DFT results

1. Zn (space group R-3m): DFT (LDA) density of states within about 0.2 eV of the Fermi level 0.270 states/eV per atom, mean Fermi velocity 13.11 10⁵ m/s
2. Hf2ZrSe2Te4 (space group P3m1), +1.6% uniaxial strain along [11-20], other dimensions held: DFT-r2SCAN density of states within about 0.2 eV of the Fermi level 0.136 states/eV per atom
3. TiWSSe3 (space group P3m1): BEEF-vdW density of states within about 0.2 eV of the Fermi level 0.355 states/eV per atom
4. L12 MnZn3 (space group Pm-3m): OFR2 (remark: not the ground state) density of states within about 0.2 eV of the Fermi level 0.545 states/eV per atom, mean Fermi velocity 5.323 10⁵ m/s, spin polarisation near the Fermi level -34.33 %, largest spin moment on one atom 3.074 μB; vs measured: MnZn3 (α): ordered moment = 2.5 μB (for Mn, neutron diffraction)
5. ZrRhCoAl (space group F-43m): rev-vdW-DF2 (remark: not the ground state) density of states within about 0.2 eV of the Fermi level 0.576 states/eV per atom, mean Fermi velocity 3.149 10⁵ m/s, spin polarisation near the Fermi level 25.61 %, largest spin moment on one atom 0.716 μB
6. HfGa5 (space group Cmmm), on the lattice of HfAl5: DFT-PBEsol density of states within about 0.2 eV of the Fermi level 0.458 states/eV per atom
7. Lu3HfPd4 (space group Cm): WC density of states within about 0.2 eV of the Fermi level 0.564 states/eV per atom
8. Ag2Rh5 (space group I4/mmm), +3% uniaxial strain along [001], other dimensions held: r2SCAN+D3(BJ)-ATM density of states within about 0.2 eV of the Fermi level 1.134 states/eV per atom, energy relative to the unstrained cell 10.39 meV/atom, uniaxial stress, positive in tension 7.249 GPa
9. Sc2TiGeN (space group P4/mmm), on the lattice of Sc2TiSnN: DFT-r2SCAN density of states within about 0.2 eV of the Fermi level 0.575 states/eV per atom, spin polarisation near the Fermi level 0.46 %, largest spin moment on one atom 0.824 μB
10. AuIn (space group P6_3/mmc): OFR2 density of states within about 0.2 eV of the Fermi level 0.422 states/eV per atom, mean Fermi velocity 10.30 10⁵ m/s
11. Lu2MnCo2 (space group Immm): DFT-HSE06 (remark: doubtful: it relaxed to a cell whose proportions differ from the given one's by over 8%) density of states within about 0.2 eV of the Fermi level 0.396 states/eV per atom, spin polarisation near the Fermi level 18.69 %, largest spin moment on one atom 4.144 μB
12. MgTaRh2 (space group I4/mmm): DFT-r2SCAN density of states within about 0.2 eV of the Fermi level 0.344 states/eV per atom, mean Fermi velocity 5.681 10⁵ m/s, Drude plasma energy (mean over directions) 4.490 eV, Drude plasma energy (in the basal plane) 2.127 eV, Drude plasma energy (along c) 7.172 eV, resistivity times mean free path, ρλ (mean over directions) 14.85 10⁻¹⁶ Ω m²
13. Mg2NbPd3 (space group P4/mmm), +1% biaxial strain in the (100) plane: r2SCAN+rVV10 density of states within about 0.2 eV of the Fermi level 0.399 states/eV per atom
14. PdAu5 (space group Cmmm), on the lattice of NiAu5: DFT-PBEsol density of states within about 0.2 eV of the Fermi level 0.320 states/eV per atom
15. Ta5Pt (space group C2/m), +1.5% biaxial strain in the (100) plane, other dimensions held: DFT-HSE06 density of states within about 0.2 eV of the Fermi level 0.512 states/eV per atom, energy relative to the unstrained cell 11.95 meV/atom, mean in-plane stress, positive in tension 7.023 GPa
16. ScCu4In (space group F-43m), +1.6% uniaxial strain along [001]: DFT-PBEsol density of states within about 0.2 eV of the Fermi level 0.112 states/eV per atom, energy relative to the unstrained cell 1.629 meV/atom, uniaxial stress, positive in tension 2.294 GPa